compound  space group  system  functional  energy relative to the unstrained structure [meV atom⁻¹]  shearing stress (τ) [GPa]
ordered LiTa0.5Nb0.5O3  R3, No. 146  +0.75% shear deformation between [11-20] and [0001]  PET-MAD-S 1.6 (machine-learned potential)  0.098  0.470